When Bi6CrO12 (space group R-3) is calculated with DFT-r2SCAN, the mean Bader basin volume (Bi) is 18.2 Å³, the mean Bader basin volume (Cr) is 6.3 Å³ and the mean Bader basin volume (O) is 13.6 Å³.
We ran DFT-r2SCAN on cubic ordered Mg0.5Cd0.5Ag (space group No. 225) and found that its mean Bader basin volume (Mg) is 6.3 Å³, its mean Bader basin volume (Ag) is 23.6 Å³ and its mean Bader basin volume (Cd) is 19.6 Å³.
We ran DFT-r2SCAN on monoclinic KZnBr3·2H2O (space group No. 14) and found that its mean Bader basin volume (K) is 21.5 Å³, its mean Bader basin volume (Zn) is 13.3 Å³, its mean Bader basin volume (O) is 17.6 Å³, its mean Bader basin volume (H) is 2.4 Å³ and its mean Bader basin volume (Br) is 41.6 Å³.
When monoclinic La6CO5 (space group No. 12) is calculated with DFT-r2SCAN, the mean Bader basin volume (La) is 20.9 Å³, the mean Bader basin volume (C) is 18.2 Å³ and the mean Bader basin volume (O) is 13.8 Å³.
We ran DFT-r2SCAN on rhombohedral Pt2CuSi4 (space group No. 166) and found that its mean Bader basin volume (Pt) is 22.6 Å³, its mean Bader basin volume (Cu) is 12.7 Å³ and its mean Bader basin volume (Si) is 12.7 Å³.
When Sr4Bi2N (space group Cmmm) is calculated with r2SCAN+rVV10, the mean Bader basin volume (Sr) is 20.8 Å³, the mean Bader basin volume (Bi) is 55.0 Å³ and the mean Bader basin volume (N) is 19.9 Å³.
When MgMoFe4 (space group F-43m) is calculated with DFT-r2SCAN, the mean Bader basin volume (Mg) is 5.2 Å³, the mean Bader basin volume (Mo) is 18.8 Å³ and the mean Bader basin volume (Fe) is 13.9 Å³.
We ran DFT-r2SCAN on tetragonal SrPuGe (space group No. 129) and found that its mean Bader basin volume (Sr) is 22.3 Å³, its mean Bader basin volume (Pu) is 26.5 Å³ and its mean Bader basin volume (Ge) is 39.4 Å³.